First-principles data

formula, system, functional, result
product complex of the gas-phase protolysis Cu(iPr-amd) + H2O2 → Cu(OOH) + HiPr-amd, "singlet; HiPr-amd: N,N'-diisopropylacetamidine, iPr-amd: N,N'-diisopropylacetamidinate", ωB97X-D3(BJ), Cu–N distance (bond broken in the reaction) 1.91 Å; Cu-N Mayer bond order (bond broken by the reaction) 0.60; H–O distance (bond broken in the reaction) 5.61 Å; H-O Mayer bond order (bond broken by the reaction) 0.00; distance between the Cu and O atoms that become bonded in the reaction 1.84 Å; Mayer bond order of the new Cu–O bond made by the reaction 0.84
gas-phase protolysis Cu(iPr-amd) + (CH3)2NNH2 → Cu(CH3N(CH3)NH) + HiPr-amd, "HiPr-amd: N,N'-diisopropylacetamidine, iPr-amd: N,N'-diisopropylacetamidinate", ωB97X-D3(BJ), "d(Cu-N) for the reacting bond of reactant 1 2.02 Å; Cu-N Mayer BO (reacting bond, reactant 1) 0.97; first reactant's Hirshfeld charge on copper 0.36 e; H–N bond length (reacting bond, second reactant) 1.01 Å; H–N Mayer bond order in the second reactant (reacting bond) 0.99"